## Sr4YTe5 (I4/m)
PET-OMAD-S (machine-learned potential) results
isotropic shear modulus μ (Hill approximation): 23.19 GPa
VRH Young's modulus: 57.88 GPa
stiffness matrix element C11: 85.76 GPa
stiffness matrix element C12: 18.95 GPa
stiffness matrix element C13: 9.19 GPa
stiffness matrix element C33: 97.84 GPa

## MgPd$_{2}$As (#62)
PET-MAD-S 1.6 (machine-learned potential) results
isotropic shear modulus μ (Hill approximation): 33.03 GPa
VRH Young's modulus: 90.53 GPa
Hill-averaged Poisson ratio: 0.370
longitudinal wave speed c$_{L}$ in a polycrystal: 4.550 km/s
S-wave velocity of the polycrystalline material: 2.065 km/s
Debye temperature from elastic constants: 271.0 K